Calculated properties

| Formula | Symmetry | System | Method | Remark | Change in relaxed cleavage energy per sulfur atom (energy of segregation from the crystal to the cleaved surface, negative means embrittlement) [eV] | Relative change in relaxed cleavage energy compared with the pristine crystal [%] |
|---|---|---|---|---|---|---|
| Ir | Fm-3m | cleavage through a sheet of S on Ir sites in the (111) plane, 3.91 S per nm² or 1 per 4 primitive cells of the plane, neutral cell, cut between atomic planes 2.22 Å apart | DFT-r2SCAN | this method missed its lab check | -2.57 | -32.0 |